{"compound": "TaMoAsP", "space_group": "Imm2", "method": "PET-OMat-S (machine-learned potential)", "lowest ω_opt(Γ) (< 0 if imaginary) [cm⁻¹]": 124.6}
{"compound": "ZrMg2Ga", "space_group": "I4/mmm", "method": "hybrid DFT (HSE06)", "lowest ω_opt(Γ) (< 0 if imaginary) [cm⁻¹]": 110.8}